Simulation summary

Ir8Ni [I4/mmm], +0.75% uniaxial strain along [100]
functional: HSEsol+SOC
N(E) within ~0.2 eV of E_F: 0.858 states/eV per atom

Ba₂SrMgS₄ [#10]
functional: hybrid DFT (HSE06)
E_f: -1.99 eV/atom